First-principles data

| Compound | Functional | Remark | Reaction energy (each species adsorbed separately) [eV] |
|---|---|---|---|
| CH2CH* dissociation into CH2* and CH* on Ru(10-15) | r2SCAN+rVV10//rev-vdW-DF2 | not checked against measurements | -0.46 |
| conversion of adsorbed MoBr2 and adsorbed hydrogen into adsorbed MoBr and adsorbed HBr on Mo(110) | RPBE//rev-vdW-DF2 | this method puts whole depositions too far uphill | 2.46 |